BaAl(BO3)F2 (P-62c), Be-on-B substitution, at the chemical potential limit most favorable to the defect | r2SCAN with HSE06 band edges (remark: further charges may be stable) | formation energy with Fermi level at valence band top (charge 0): 3.07 eV | formation energy with Fermi level at valence band top (charge -1): 4.68 eV
Heusler Cu2ZrAl (111) surface (Fm-3m), outermost layer Cu, subsurface Al and, on the other side, outermost layer Zr, subsurface Cu | r2SCAN | mean surface energy: 1.90 J/m² | mean tensile surface stress averaged over directions: 3.0 N/m
Cu2CdSiSe4 (I-42m), (102) surface, ending in Se over Cu2CdSiSe2 | r2SCAN | tensile surface stress averaged over directions: 0.5 N/m
Pt3Pb2Se2 (010) surface (Cmcm), outermost layer PtSe2, subsurface Pb | r2SCAN | tensile surface stress averaged over directions: 0.0 N/m
rhombohedral LaNiO3 (10-11) surface, outermost layer a half layer of LaO, subsurface O | r2SCAN | outer atoms move out from slab middle (La): -0.03 Å | outer atoms move out from slab middle (O): -0.18 Å
Cu2Fe2Ge4O13 (010) surface (P21/m), outermost layer a half layer of Cu, subsurface Fe, 4 O, Ge4O5, 4 O, Fe, 2 Cu and Fe | r2SCAN+U | filled surface states above valence top: 0.40 eV | tensile surface stress averaged over directions: 0.4 N/m
W3O7(PO4) (P212121) | r2SCAN | energy of formation: -2.34 eV/atom
Li2AuGe (100) surface (F-43m), outermost layer LiAu, subsurface LiGe | r2SCAN | work function: 3.24 eV